Computed values

1. V [Im-3m], Pt substituting for V, 12.5% Pt: r2SCAN lattice parameter a 2.988 Å, mean distance between the dopant and its 8 nearest neighbours 2.588 Å, atomic volume change ΔΩ/Ω0 0.504 %
2. Au₃PdSr₂Ba₂ [No. 25]: r2SCAN lattice parameter a 4.398 Å, b lattice parameter 4.741 Å, unit-cell edge length c 11.90 Å, density 7.679 g/cm³, nearest-neighbor distance averaged over all atoms 3.132 Å, average distance between Sr and its 7 nearest neighbours 3.329 Å
3. Bi₂Ge₂O₇ [No. 12], O-site Se (site 2 of 3), 1 in 21: r2SCAN lattice parameter a 7.266 Å, unit-cell edge length c 5.043 Å, average nearest-neighbor distance at the doped site 2.259 Å, atomic volume change ΔΩ/Ω0 2.053 %
4. C11b PdTi₂, Ti-site Ag, 1 in 18: r2SCAN lattice parameter a 3.093 Å, unit-cell edge length c 10.02 Å, mean distance between the dopant and its 14 nearest neighbours 2.967 Å, atomic volume change ΔΩ/Ω0 0.279 %
5. Nb3Si2 [P4/mbm], Sb substituting for Si, 1 in 12: r2SCAN lattice parameter a 6.774 Å, unit-cell edge length c 3.537 Å, mean distance between the dopant and its 9 nearest neighbours 2.757 Å, atomic volume change ΔΩ/Ω0 2.171 %
6. Al₂B₄N₅P [No. 1]: r2SCAN+D3(BJ) lattice parameter a 4.879 Å, b lattice parameter 4.879 Å, unit-cell edge length c 6.970 Å
7. Co5B2Si [Fmmm]: r2SCAN lattice parameter a 7.781 Å, b lattice parameter 7.787 Å, unit-cell edge length c 9.762 Å
8. LiNbO3-type zinc metagermanate, Zn-site Ga, 1 in 8: r2SCAN lattice parameter a 5.039 Å, unit-cell edge length c 13.26 Å, mean distance between the dopant and its 3 nearest neighbours 1.947 Å, atomic volume change ΔΩ/Ω0 1.957 %